We ran PET-MAD-S 1.6 (machine-learned potential) on the (11-20) surface of Ti3NbC2N2 in R3m (4.6 Å film) and found that its surface energy per unit area is 3.51 J m⁻².